Compound	System	Theory	Remark	ω_harm [1/cm]	Harmonic band position after H → D exchange [1/cm]
α-cristobalite SiO2(101) with 4.9 single silanols per nm²	band of the bend of OH bonded to two Hf (the lower in wavenumber of 2 such; one mode per cell) at the reacting site after the step Hf-O-H* + Hf(NMe2)4 → Hf-O-Hf(NMe2)3* + HNMe2 (earlier: HfCl4 binds at O-H and loses Cl as HCl, then H2O replaces the grafted group's Cl with OH, releasing HCl (three times)), 1.6 nm² cell	r2SCAN+rVV10	such values missed their lab check in r2SCAN+rVV10; the product may have lower forms	481	375